Computed values

| Compound | Case | Theory | Remark | Distance between C and O at the transition state, the shorter of two bonds the reaction forms [Å] | Distance between C and O at the transition state, the longer of two bonds the reaction forms [Å] | Lower bound on the imaginary vibrational wavenumber of the transition state [cm^-1] |
|---|---|---|---|---|---|---|
| low-cristobalite SiO2(101) with 4.9 single silanol groups per square nanometre | reaction O-Mg(C5H5)* + O3 → O-Mg(C5H5O3)* (oxidant's insertion; following O-H* + MgCp2 → O-Mg(C5H5)* + CpH; the grafted Mg is bonded to one O and one OH of the surface), 1.63 nm² surface cell | r²SCAN+rVV10 | other bonds change too; the saddle covers only part of the step; the saddle may be that of another motion | 1.42 | 2.67 | 384 |